{"formula": "Ge₂SnSiO₈", "sg": "P1", "xc": "DFT (PBEsol)", "lattice constant a [Å]": 5.173, "lattice constant b [Å]": 5.216, "lattice constant c [Å]": 8.751}
{"formula": "AlLuO₃", "sg": "R3c", "xc": "DFT (PBEsol)", "highest zone-centre vibration of the computed cell [cm⁻¹]": 732.5}
{"formula": "WP2", "sg": "Cmc21", "case": "(010) surface, 22.3 Å film", "xc": "r2SCAN meta-GGA", "surface energy [J/m²]": 1.54}
{"formula": "TiPBr", "sg": "P3m1", "case": "carbon incorporated on the phosphorus sublattice (C_P), 1 in 9", "xc": "rVV10", "substitution energy [eV]": 2.28}
{"formula": "2H β-GaSe", "case": "2D form, 3 layers", "xc": "PBE+D3(BJ)", "cleavage energy [J/m²]": 0.31}
{"formula": "MoZrN₂", "sg": "P6̄m2", "xc": "PET-OMat-S (machine-learned potential)", "formation energy [eV per atom]": -0.90}
{"formula": "B₂CTe", "sg": "P3m1", "case": "2D form, 5 layers", "xc": "rev-vdW-DF2", "remark": "doubtful: differences from other cells or methods may come from unequal k-meshes, smearings or other settings", "mean distance to the nearest neighbour [Å]": 1.805, "height between the outermost atoms [Å]": 28.17, "mean spacing of the layers [Å]": 6.263}
{"formula": "NbTiO₄", "sg": "I4̄m2", "case": "(100)-oriented surface, 7.9 Å film", "xc": "WC", "work function [eV]": 3.84}